Compound, Symmetry, Case, Theory, Result
Ta2WN3, Cm, -, DFT-HSE06, formation energy -0.87 eV atom⁻¹
ordered SiTe0.5S1.5, Cm, -, DFT (LDA), atomic volume 25.8 Å³ per atom
Ge3Si, P3m1, "+2% biaxial strain in the (0001) plane, other dimensions held", DFT-r2SCAN, mean NN distance 2.444 Å; shortest Ge nearest-neighbour distance 2.427 Å; longest Ge–X distance (X = first-shell neighbor) 2.484 Å
SrAlF6, Fm-3m, +3.6% equibiaxial strain in (001), DFT-HSE06, softest optical mode frequency at q = 0 (negative if unstable) 61.37 cm⁻¹